MoC (P-6m2), tin incorporated on the molybdenum sublattice (Sn_Mo); r2SCAN meta-GGA; QTAIM atomic charge q(Sn) 1.36 e; magnetic moment on the Sn atom 0 Bohr magnetons; trace of the relaxation volume tensor 5.3 Å³; minimum Sn-C distance 2.34 angstrom; minimum Sn-Mo distance 2.81 angstrom
reaction Sc(Me-amd)Cp2* → Sc(cyclo[CCHCHCHCH])(Me-amd)(Cp)* + H* on Al/Sc-terminated Al3Sc(111) precovered with 10.3 Sc per nm², 2.03 nm² cell, Me-amd: N,N'-dimethylacetamidinate; harmonic transition-state theory on r2SCAN+rVV10//rev-vdW-DF2 (remark: the same calculation in rev-vdW-DF2 missed its lab check on clean surfaces' barriers; the barrier may be far too high, as the path may not begin at the reactant's lowest pose; the surface itself rearranges; the program warned about an electronic state; the barrier may be far too high, as the top wasn't joined to the reactant; no saddle, as the path falls straight to the products; may be too fast, as any rise to the separated fragments isn't counted); common logarithm of the reaction probability per molecule striking the surface from the gas at 300 °C 0.0
a-In–Ga–Zn–O with cation ratio In:Ga:Zn = 1:2:1, Zn atom (bonded to 4 O; 2.55 Å from the defect) at interstitial H (charge +1; as a hydroxyl; nearest metals Ga at 2.4 Å, Zn at 2.6 Å, Ga at 2.7 Å, Ga at 3.3 Å and In at 3.4 Å); r2SCAN meta-GGA (remark: such values missed their lab check; a learned potential made the glass); ⁶⁷Zn C_Q -10.2 MHz; asymmetry parameter of the nuclear quadrupole interaction 0.40
monoclinic ZrO2 (P21/c), Ir on Zr's site, charge +2, spin 3/2, about C1 symmetry, nucleus: O with 1 Ir at 1.87 Å and 2 Zr at 2.18 to 2.25 Å, 1.87 Å from the atom with the most spin; HSE06 hybrid DFT; smallest-magnitude principal value of the ¹⁷O hyperfine tensor 7.66 MHz; intermediate-magnitude principal value of the ¹⁷O hyperfine tensor -13.2 MHz; oxygen-17 hyperfine interaction tensor eigenvalue farthest from zero -19.8 MHz; core contribution to the ¹⁷O Fermi contact term 12.3 MHz